Simulation summary

At the DFT-r2SCAN level, the (101̄4) surface plane of ScZrC₂ [R3̄m, no. 166] (slab: large) shows a meta-GGA (r2SCAN) adsorption energy for *H of -1.47 eV.

According to rev-vdW-DF2, Zr₂TeI₂ [P6̄2c, no. 190] has a cell volume per atom of 28.7 Å3/atom.